First-principles data

monoclinic HfO2, aluminum at the hafnium position next to tungsten at the hafnium position, charge 0, spin 1/2, about C1 symmetry, nucleus: W with 7 O at 1.93 to 2.20 Å, part of the defect and with the most spin / DFT-HSE06 / net spin on the atom (in its Voronoi cell) 0.749 electrons / net s spin on the atom (in its PAW sphere) 0.040 electrons / net p spin on the atom (in its PAW sphere) 0.003 electrons / net d spin on the atom (in its PAW sphere) 0.730 electrons